Formula, Case, Functional, Remark, ⁷⁵As isotropic hyperfine coupling constant a_iso [MHz], ⁷⁵As dipolar hyperfine coupling A_dip (A∥ = A_iso + 2A_dip) [MHz]
gallium arsenide, "chlorine atom occupying an arsenic lattice site, charge +1, spin 1/2, about C3v symmetry, nucleus: As with 4 Ga at 2.45 to 2.46 Å, 8.39 Å from the atom with the most spin, mean of 6 alike", r2SCAN on HSE06 geometries, this charge is never the stable one; the isotropic part lacks core polarization; in a test radical the isotropic part was over 25% off the all-electron value, 7.35, 0.26